Calculations on an Ag-for-Ga substitution in rhombohedral GaInO4Zn (R3m, rhombohedral) (direction-averaged, ordered cell, neutral charge state) with HSE06 (partly with r²SCAN force constants) + T-matrix and Boltzmann transport (remark: the same calculation in r2SCAN missed its lab check; the real, disordered material conducts heat much less well) yield a lattice thermal conductivity at 300 K (1e17 defects/cm³) of 24.6 W/(m K), a lattice thermal conductivity at 300 K (1e18 defects/cm³) of 24.5 W/(m K), a lattice thermal conductivity at 300 K (1e19 defects/cm³) of 23.7 W/(m K), a lattice thermal conductivity at 300 K (1e20 defects/cm³) of 19.8 W/(m K) and a lattice thermal conductivity at 300 K (1e21 defects/cm³) of 12.2 W/(m K). Calculations on a La-for-C substitution in 4H-CSi (P6_3mc, hexagonal) (4H, La displaced from the h C lattice site, +2 charge state, 1 unpaired electron, no free-carrier scattering, defect density 1×10²⁰ /cm³, directional average) with r²SCAN + T-matrix and Boltzmann transport (remark: this method missed its lab check on dopants that give free carriers; the defect's scattering is probably a little low; leaves out scattering by the defect's spin or reorientation) yield a lattice thermal conductivity at 300 K (free paths limited by boundaries to 20 nm) of 21.2 W/(m K), a lattice thermal conductivity at 300 K (free paths limited by boundaries to 100 nm) of 39.8 W/(m K) and a lattice thermal conductivity at 300 K (free paths limited by boundaries to 1000 nm) of 59.5 W/(m K).